Crystal & Symmetry & Method & Remark & ΔH_mix relative to Zr5O8 (R-3m) and Zr5Se8 (R-3m) [meV per atom] \\
\hline
monoclinic O3Se5Zr5 & Cm & BLYP & doubtful: it includes the strain energy of another functional's geometry & 25.15 \\